First-principles data

- half-Heusler MgAuSn, (331) face: r2SCAN+rVV10 surface energy 1.08 J/m2
- orthorhombic KPtIn₃ (Pnma, orthorhombic): r2SCAN+rVV10 bulk modulus 49 GPa
- tetragonal Th₂Tl (I4/mcm, tetragonal): PBEsol density 12.39 g/cm³, energy above competing phases 30 meV/atom, states at Fermi level 0.91 per eV per atom
- orthorhombic calcium scandate (CaSc₂O₄) (Pnma, orthorhombic), (100) face: the study of adsorption in HSE06 (starting from r2SCAN's structures) adsorption energy of F by HSE06 0.394 eV
- orthorhombic GdNiGa₄ (Cmcm, orthorhombic): r2SCAN bulk modulus 95 GPa
- triclinic AgZn₃GaS₅ (P1, triclinic): r2SCAN+rVV10 shear modulus 29 GPa, Young's modulus 77 GPa
- Y3RhGa3 (Cmcm): r2SCAN bulk modulus 84 GPa
- DyVO3 (Pnma): r2SCAN+U bulk modulus 202 GPa
- tetragonal BiCu₂O₄ (I4₁/a, tetragonal): r2SCAN density 8.19 g/cm³, energy above competing phases -21 meV/atom, cohesive energy 4.00 eV/atom
- monoclinic La₂Y₃Ru₂ (C2/m, monoclinic): r2SCAN energy of the cheapest swap of two unlike atoms 0.09 eV
- orthorhombic La₃Si (Pnma, orthorhombic): PBEsol shear modulus 19 GPa, Young's modulus 49 GPa
- tetragonal Sc₂FeAl₄Si₂ (I4/mmm, tetragonal): r2SCAN net magnetic moment 0.00 μB/atom
- triclinic Li₁₅TlTa₁₆O₄₈ (P1̄, triclinic): r2SCANh net magnetic moment 0.00 μB/atom
- orthorhombic indium vanadate: r2SCAN static dielectric constant 8.9
- rhombohedral Sb₁₆Te₃ (R3̄m, rhombohedral): r2SCAN+D4 density 6.51 g/cm³, energy above competing phases 5 meV/atom, states at Fermi level 0.05 per eV per atom
- monoclinic Fe₃Ni₃P₂ (C2, monoclinic): r2SCAN density 7.57 g/cm³, energy above competing phases 4 meV/atom, cohesive energy 4.71 eV/atom, states at Fermi level 0.44 per eV per atom
- CdGaON (Pca21), Ge on O's site: the study of a defect (r2SCAN, along one configuration coordinate) width of the defect's emission band at half its height, at 300 K 0.47 eV, defect's Huang-Rhys factor 18.0
- monoclinic Ca₃SiO₄Cl₂ (P2₁/c, monoclinic), (100) face: r2SCAN ionization energy 6.45 eV
- monoclinic Ta₄CN (C2/m, monoclinic), (401̄) face: r2SCAN work function 3.84 eV
- monoclinic Zn₃SeS₂ (Cc, monoclinic): r2SCAN+rVV10 volume 20.3 Å³/atom
- tetragonal V₅Ge₃ (I4/mcm, tetragonal), (110) face: r2SCAN+rVV10 work function 4.81 eV
- monoclinic Y₃Zr₄N₈ (C2/m, monoclinic), neutral N monovacancy: r2SCAN change of the net moment by a vacancy 1.01 μB
- orthorhombic BaMn₂O₃ (Immm, orthorhombic): r2SCAN elongation of the equilibrium shape 1.04, flatness of the equilibrium shape 1.14, share of the equilibrium shape on its main form of face 43 %, mean surface energy of the equilibrium shape 0.86 J/m², formation energy of a 5 nm particle -2.149 eV per atom, sphericity of the equilibrium shape 0.95
- monoclinic Na₂MgHfO₄ (P2/m, monoclinic): G₀W₀@r2SCAN (with r2SCAN's spin-orbit coupling added) calculated least direct gap by G0W0 with spin-orbit coupling 6.86 eV, calculated excess of the least direct gap over the band gap by G0W0 with spin-orbit coupling 0.00 eV
- trigonal RaSi₄O₉ (P321, trigonal): r2SCAN formation energy -3.06 eV/atom
- orthorhombic Cu₃InBi₂ (Cmcm, orthorhombic), (021) face: RPBE (remark: relaxed again to a volume 9% larger than its try's) adsorption energy of H by RPBE 0.23 eV, adsorption energy of S by RPBE -0.63 eV, adsorption energy of H less that of S by RPBE 0.86 eV
- β-indium monoselenide: r2SCAN volume 30.9 Å³/atom
- MgNi2P (Pnma), (101) surface, no spin: r2SCAN work function 3.68 eV
- monoclinic ordered Ta₀.₅Nb₀.₅O₂ (P2₁, monoclinic): HSEsol volume 11.4 Å³/atom
- NaAgCl4 (P21/c): r2SCAN+rVV10 shear modulus 8 GPa, Young's modulus 21 GPa
- tetragonal BiScO₄ (P4̄2₁m, tetragonal): r2SCAN volume 12.9 Å³/atom
- orthorhombic Ac₂Sb₃O₉H₃ (Pnma, orthorhombic): r2SCAN net magnetic moment 0.00 μB/atom